formula & symmetry & theory & result \\
\hline
triclinic C9H12Cu2N8O3 & P-1 & r2SCAN+rVV10 shifted to the HSE06 gap & refractive index at 589 nm (at 41° from a) 1.61; refractive index at 589 nm (at 54° from c) 1.63; refractive index at 589 nm (at 50° from b) 1.91 \\
orthorhombic Y2PaMoO8 & Cmmm & r2SCAN shifted to the HSE06 gap & refractive index at 589 nm (along a) 2.25; refractive index at 589 nm (along b) 2.04; refractive index at 589 nm (along c) 2.23 \\
Ba4U3O10 & C2 & r2SCAN+U shifted to the HSE06 gap & refractive index at 589 nm (nearly perpendicular to the ab plane) 2.26; refractive index at 589 nm (along b) 2.27; refractive index at 589 nm (at 7° from a) 2.38 \\
triclinic MgNi2Fe3Sb(PO4)6 & P1 & r2SCAN+U shifted to the HSE06 gap & refractive index at 589 nm (at 44° from b) 1.76; refractive index at 589 nm (at 57° from c) 1.77; refractive index at 589 nm (at 25° from a) 1.77 \\
rhombohedral MnHfCl6 & R-3 & r2SCAN+U+rVV10 shifted to the HSE06 gap & refractive index at 589 nm (across c) 1.99; refractive index at 589 nm (along c) 2.01 \\
monoclinic Rb2CeAg2Te4 & C2/m & r2SCAN+rVV10 shifted to the HSE06 gap & refractive index at 589 nm (at 10° from a) 2.73; refractive index at 589 nm (along b) 3.02; refractive index at 589 nm (nearly perpendicular to the ab plane) 2.88 \\
orthorhombic IrF4 & P2_12_12_1 & r2SCAN shifted to the HSE06 gap & refractive index at 589 nm (along a) 2.54; refractive index at 589 nm (along b) 2.38; refractive index at 589 nm (along c) 2.75 \\
monoclinic Fr2H2Po & C2/c & r2SCAN shifted to the HSE06 gap + spin-orbit coupling & refractive index at 589 nm (at 29° from c) 2.38; refractive index at 589 nm (along b) 2.42; refractive index at 589 nm (at 50° from a) 2.42 \\
Pb2MgWO6 & Pnma & r2SCAN shifted to the HSE06 gap & refractive index at 589 nm (along a) 2.43; refractive index at 589 nm (along b) 2.48; refractive index at 589 nm (along c) 2.45 \\
orthorhombic Ca2MgAsP & Cmc2_1 & r2SCAN shifted to the HSE06 gap & refractive index at 589 nm (along a) 3.09; refractive index at 589 nm (along b) 3.08; refractive index at 589 nm (along c) 3.07 \\
hexagonal Cs2HgF6 & P6_3mc & r2SCAN shifted to the HSE06 gap & refractive index at 589 nm (across c) 1.85; refractive index at 589 nm (along c) 1.80 \\
triclinic CsP4H7 & P1 & r2SCAN shifted to the HSE06 gap & refractive index at 589 nm (at 36° from a) 1.94; refractive index at 589 nm (at 39° from b) 2.05; refractive index at 589 nm (at 53° from b) 2.15 \\
monoclinic KLiAgF6 & C2 & r2SCAN shifted to the HSE06 gap & refractive index at 589 nm (at 15° from c) 1.72; refractive index at 589 nm (along b) 1.84; refractive index at 589 nm (at 14° from a) 1.89 \\
orthorhombic NH4BePO4 & Pna2_1 & r2SCAN shifted to the HSE06 gap & refractive index at 589 nm (along a) 1.58; refractive index at 589 nm (along b) 1.56; refractive index at 589 nm (along c) 1.56 \\
monoclinic Mn2Br3F & C2/m & r2SCAN+U+rVV10 shifted to the HSE06 gap & refractive index at 589 nm (at 23° from c) 1.83; refractive index at 589 nm (at 12° from a) 1.84; refractive index at 589 nm (along b) 1.85 \\
Sr8PtSi2O14 & C2 & r2SCAN shifted to the HSE06 gap & refractive index at 589 nm (along b) 1.84; refractive index at 589 nm (at 22° from c) 1.88; refractive index at 589 nm (at 43° from a) 1.89 \\
SrCa2(TeO3)3 & P21 & r2SCAN shifted to the HSE06 gap & refractive index at 589 nm (at 33° from a) 1.83; refractive index at 589 nm (at 13° from c) 1.88; refractive index at 589 nm (along b) 1.91 \\
Ruddlesden-Popper BaLa2Fe2O7 & - & r2SCAN+U shifted to the HSE06 gap & refractive index at 589 nm (across c) 2.24; refractive index at 589 nm (along c) 2.27 \\
triclinic C8H10ClNO3 & P-1 & r2SCAN+rVV10 shifted to the HSE06 gap & refractive index at 589 nm (perpendicular to the bc plane) 1.55; refractive index at 589 nm (at 28° from b) 1.83; refractive index at 589 nm (at 47° from c) 2.16 \\
tetragonal Tl2NbO3F & I4mm & r2SCAN+rVV10 shifted to the HSE06 gap & refractive index at 589 nm (across c) 2.40; refractive index at 589 nm (along c) 2.32 \\
monoclinic LuWO4 & P2/c & r2SCAN+U shifted to the HSE06 gap & refractive index at 589 nm (at 12° from c) 2.26; refractive index at 589 nm (along b) 2.27; refractive index at 589 nm (at 18° from a) 2.39 \\
monoclinic CuZnSi2O6 & C2/c & r2SCAN shifted to the HSE06 gap & refractive index at 589 nm (at 13° from a) 1.68; refractive index at 589 nm (along b) 1.69; refractive index at 589 nm (at 35° from c) 1.75 \\
triclinic AgHg(BF4)F2 & P1 & r2SCAN+rVV10 shifted to the HSE06 gap & refractive index at 589 nm (at 23° from a) 1.53; refractive index at 589 nm (at 41° from b) 1.55; refractive index at 589 nm (at 46° from c) 1.68 \\
MgZnNiMnTi4O12 & P1 & r2SCAN+U shifted to the HSE06 gap & refractive index at 589 nm (perpendicular to the ac plane) 2.18; refractive index at 589 nm (at 13° from a) 2.33; refractive index at 589 nm (at 13° from c) 2.33 \\
monoclinic CeCdBr6 & C2/m & r2SCAN+rVV10 shifted to the HSE06 gap & refractive index at 589 nm (along b) 2.23; refractive index at 589 nm (at 53° from c) 2.34; refractive index at 589 nm (at 33° from a) 2.40 \\
triclinic Mn3(SeO3)3·H2O & P-1 & r2SCAN+U shifted to the HSE06 gap & refractive index at 589 nm (at 22° from a) 1.76; refractive index at 589 nm (at 34° from c) 1.80; refractive index at 589 nm (at 26° from b) 1.86 \\
monoclinic Rb3AuHCl & P2_1/m & r2SCAN+rVV10 shifted to the HSE06 gap & refractive index at 589 nm (nearly perpendicular to the ab plane) 1.84; refractive index at 589 nm (at 7° from a) 1.87; refractive index at 589 nm (along b) 1.90 \\
Cs3LiCr2Cl9 & C2/m & r2SCAN+U+rVV10 shifted to the HSE06 gap & refractive index at 589 nm (at 42° from a) 1.02; refractive index at 589 nm (along b) 1.83; refractive index at 589 nm (at 42° from c) 1.89 \\
monoclinic C4H9CdCl3N2O & P2_1/c & r2SCAN+rVV10 shifted to the HSE06 gap & refractive index at 589 nm (along c) 1.67; refractive index at 589 nm (along b) 1.72; refractive index at 589 nm (perpendicular to the bc plane) 1.76 \\
monoclinic Tl2Sc2USe6 & C2/m & r2SCAN+rVV10 shifted to the HSE06 gap & refractive index at 589 nm (at 7° from c) 2.69; refractive index at 589 nm (at 14° from a) 2.79; refractive index at 589 nm (at 10° from b) 2.81 \\
monoclinic Cu2Ga2Te3Se & C2 & r2SCAN+rVV10 shifted to the HSE06 gap & refractive index at 589 nm (at 47° from c) 3.74; refractive index at 589 nm (along b) 3.80; refractive index at 589 nm (at 21° from a) 3.91 \\
triclinic BaBiCoO4 & P-1 & r2SCAN+U shifted to the HSE06 gap & refractive index at 589 nm (at 45° from c) 1.97; refractive index at 589 nm (at 24° from a) 2.04; refractive index at 589 nm (at 33° from b) 2.14 \\